We ran ωB97M-V//ωB97X-D3(BJ) on the dissociative attachment of a free electron to P(O)H (gas phase, products PO⁻ and H) (remark: not checked against measurements) and found that its thermochemical threshold energy at 0 K is 1.76 eV.

We ran PBE0-D3(BJ)//ωB97X-D3(BJ) on the gas-phase dissociative ionization e⁻ + PMe2Ph → PMePh⁺ + CH3 + 2 e⁻ (remark: not checked against measurements) and found that its thermochemical threshold energy at 0 K is 10.09 eV.

When the gas-phase ion-pair formation e⁻ + InCl2(OSiMe3) → InCl(OSiMe3)⁺ + Cl⁻ + e⁻ is calculated with r2SCAN-D4//ωB97X-D3(BJ) (remark: not checked against measurements), the thermochemical threshold energy at 0 K is 7.61 eV.

We ran B2GP-PLYP-D3(BJ)//ωB97X-D3(BJ) on the ionizing electron collision that splits a free HfI molecule to give I + Hf⁺ + 2e (remark: not checked against measurements; includes a large, rough spin-orbit shift; spin-contaminated; an atom's spin-orbit lowering may be too small) and found that its thermochemical threshold energy at 0 K is 10.06 eV.

We ran PBE0-D3(BJ)//ωB97X-D3(BJ) on the gas-phase dipolar dissociation e⁻ + GeCl4(NH3) → GeCl4⁻ + NH3⁺ + e⁻ (remark: not checked against measurements) and found that its thermochemical threshold energy at 0 K is 8.20 eV.

When the gas-phase dissociative electron attachment e⁻ + AsH2(NEt2) → AsH(NEt2)⁻ + H is calculated with ωB97M-V//ωB97X-D3(BJ) (remark: not checked against measurements), the thermochemical threshold energy at 0 K is 1.85 eV.

When the reaction Ga(OH)2(g) + e⁻ → Ga(OH)⁺(g) + OH⁻(g) + e⁻ is calculated with ωB97M-V//ωB97X-D3(BJ) (remark: not checked against measurements), the thermochemical threshold energy at 0 K is 9.98 eV.

When the gas-phase dissociative ionization e⁻ + IrMeF → IrMe⁺ + F + 2 e⁻ is calculated with B2GP-PLYP-D3(BJ)//ωB97X-D3(BJ) (remark: not checked against measurements; a ground state's spin is unsure), the thermochemical threshold energy at 0 K is 12.34 eV.

We ran ωB97M-V//ωB97X-D3(BJ) on the gas-phase dissociative electron attachment e⁻ + InCl2(StBu) → InCl2⁻ + StBu (remark: not checked against measurements) and found that its thermochemical threshold energy at 0 K is -0.37 eV.

When the gas-phase dissociative ionization e⁻ + dmbd → CH3C(CH2)C(CH2)2⁺ + H + 2 e⁻ (parent molecule: 2,3-dimethyl-1,3-butadiene) is calculated with r2SCAN-D4//ωB97X-D3(BJ), the thermochemical threshold energy at 0 K is 11.55 eV.

When the gas-phase dissociative electron attachment e⁻ + EtCHO → CH3CHCHO⁻ + H (parent molecule: propanal) is calculated with r2SCAN-D4//ωB97X-D3(BJ) (remark: not checked against measurements), the thermochemical threshold energy at 0 K is 2.10 eV.

We ran B2GP-PLYP-D3(BJ)//ωB97X-D3(BJ) on the gas-phase ion-pair formation e⁻ + c-C4H2F6 → C4HF6⁺ (SMILES FC1(F)[CH]C(F)(F)C1(F)F) (rearranged) + H⁻ + e⁻ (parent molecule: 1,1,2,2,3,3-hexafluorocyclobutane) (remark: not checked against measurements) and found that its thermochemical threshold energy at 0 K is 12.23 eV.

When the gas-phase dissociative electron attachment e⁻ + TiCpMe3 → TiMe3 + Cp⁻ is calculated with ωB97M-V//ωB97X-D3(BJ) (remark: not checked against measurements), the thermochemical threshold energy at 0 K is 1.87 eV.

We ran B2GP-PLYP-D3(BJ)//ωB97X-D3(BJ) on TaClBr⁺ formation from gas-phase TaCl2Br (e⁻ + TaCl2Br → TaClBr⁺ + Cl + 2e⁻) (remark: not checked against measurements; a ground state's spin is unsure) and found that its thermochemical threshold energy at 0 K is 12.36 eV.

When the gas-phase dissociative ionization e⁻ + Mg(NEtMe)(OH) → Mg(OH) + NEtMe⁺ (rearranged) + 2 e⁻ is calculated with PBE0-D3(BJ)//ωB97X-D3(BJ) (remark: not checked against measurements), the thermochemical threshold energy at 0 K is 7.99 eV.

We ran PBE0-D3(BJ)//ωB97X-D3(BJ) on the gas-phase reaction e + GaFI → GaI + F⁺ + 2e (remark: not checked against measurements) and found that its thermochemical threshold energy at 0 K is 20.67 eV.